## Sn impurity in Ag at 400 °C and −1.5 GPa
PBEsol barriers and modes in the five-frequency model results
remark: positive pressure is hydrostatic tension
log₁₀ solute diffusivity (cm²/s): -14.75

## ThFe2GeSi in I4mm
r²SCAN results
formation energy per atom: -0.5 eV per atom